We ran r²SCAN on Al in dilute solid solution in orthorhombic In₂PdSr (Cmcm) (remark: it replaces In) and found that its heat of solution at saturation is 0.50 eV and its change of volume is -3.1 Å³ per solute atom.
When Mn in dilute solid solution in cubic Mo₄ZrSc (F4̄3m) is calculated with r²SCAN (remark: it replaces Mo), the heat of solution at saturation is 0.35 eV, the change of volume is -3.2 Å³ per solute atom and the solute moment is 2.9 μB.
When Fe in dilute solid solution in tetragonal In₅Ti₂ (P4/mbm) is calculated with r²SCAN (remark: it replaces In), the heat of solution at saturation is 0.59 eV, the change of volume is -7.8 Å³ per solute atom and the solute moment is 3.0 μB.
When a dilute Pt solute in Cr2AlC MAX phase (P63/mmc) is calculated with r²SCAN (remark: it replaces Al), the heat of solution at saturation is 1.36 eV and the change of volume is 2.1 Å³ per solute atom.
We ran r²SCAN on a dilute Sr solute in B20 CoSi (P213) (remark: it replaces Si) and found that its heat of solution at saturation is 6.23 eV and its change of volume is 18.6 Å³ per solute atom.
We ran r²SCAN on Si in dilute solid solution in trigonal Sn₂Ti₆O (P3̄m1) (remark: it replaces Sn) and found that its heat of solution at saturation is 0.67 eV and its change of volume is -8.4 Å³ per solute atom.
We ran r²SCAN on Ga in dilute solid solution in C40 NbGe₂ (remark: it replaces Ge) and found that its heat of solution at saturation is -0.07 eV and its change of volume is 0.2 Å³ per solute atom.
When Cu in dilute solid solution in tetragonal In₄Ba (I4/mmm) is calculated with r²SCAN (remark: it replaces In), the heat of solution at saturation is 0.07 eV and the change of volume is -20.1 Å³ per solute atom.
When Au in dilute solid solution in Heusler GaMnCo₂ (Fm3̄m) is calculated with r²SCAN (remark: it replaces Co), the heat of solution at saturation is 0.36 eV and the change of volume is 11.0 Å³ per solute atom.
When Cu in dilute solid solution in hexagonal Ga₅CoSc₃ (P6̄2m) is calculated with r²SCAN (remark: it replaces Co), the heat of solution at saturation is -0.44 eV and the change of volume is 2.5 Å³ per solute atom.
When Sb in dilute solid solution in cubic NbTi₇N₈ (Fm3̄m) is calculated with r²SCAN (remark: it replaces Nb), the heat of solution at saturation is 4.82 eV and the change of volume is 4.8 Å³ per solute atom.
We ran r²SCAN on a dilute Ni solute in δ-AuSn (P63/mmc) (remark: it replaces Au) and found that its heat of solution at saturation is 0.23 eV and its change of volume is -13.8 Å³ per solute atom.
We ran r²SCAN on Ag in dilute solid solution in η-Cu₃Ti₃O (remark: it replaces Cu) and found that its heat of solution at saturation is 0.70 eV and its change of volume is 6.0 Å³ per solute atom.
When dilute carbon-site oxygen in cubic Al₂Ta₃C (P4₁32) is calculated with r²SCAN, the heat of solution at saturation is 1.54 eV and the change of volume is -1.9 Å³ per solute atom.
We ran r²SCAN on Zn in dilute solid solution in monoclinic Sn₄Ni₃ (C2/m) (remark: it replaces Ni) and found that its heat of solution at saturation is 0.46 eV and its change of volume is 7.7 Å³ per solute atom.
We ran r²SCAN on a dilute Hf solute in Bi2Ir2O7 (Fd-3m) (remark: it replaces Ir) and found that its heat of solution at saturation is 0.90 eV and its change of volume is 7.4 Å³ per solute atom.